Simulation summary

1. Mg2 Mn1 O4 (Imma): DFT (r2SCAN) net moment 0.00 μB/atom